Calculated properties

compound; space group; system; method; result; measured
LaAg5In2; C2/m; -; r2SCAN; crystal binding energy relative to isolated atoms 3.13 eV atom⁻¹; -
Rh2CoIn; Fm-3m; -; r2SCAN; crystal binding energy relative to isolated atoms 4.67 eV atom⁻¹; -
AlGe2MoN5; Cmc2_1; -; r2SCAN; crystal binding energy relative to isolated atoms 5.14 eV atom⁻¹; -
ScO2; P4_2/nmc; -; r2SCAN; crystal binding energy relative to isolated atoms 6.11 eV atom⁻¹; -
Sr2ScGe; I4/mmm; -; r2SCAN; crystal binding energy relative to isolated atoms 3.37 eV atom⁻¹; -
B21C2; C2/m; -; r2SCAN; crystal binding energy relative to isolated atoms 6.39 eV atom⁻¹; -
NbO2; P21/c; no spin; r2SCAN; "crystal binding energy relative to isolated atoms 6.79 eV atom⁻¹; DOS at the Fermi level 0.119 per eV per atom"; NbO2 (tetragonal, I41/a): cohesive energy 6.9272 eV per atom (0 K)
CuNi4Se5; R3m; -; r2SCAN+rVV10; "crystal binding energy relative to isolated atoms 4.04 eV atom⁻¹; DOS at the Fermi level 0.303 per eV per atom"; -